HSE06 on r²SCAN+rVV10 geometries predicts that a CuInP2S6-type monolayer of CuBiP2S6 in its polar form (up-polarized, external out-of-plane field D/ε0, positive upward, fixed geometry) (remark: not checked against measurements) has a calculated band gap at -2 V/nm of 2.938 eV, a calculated band gap at 0 V/nm of 2.930 eV and a calculated band gap at 2 V/nm of 2.921 eV.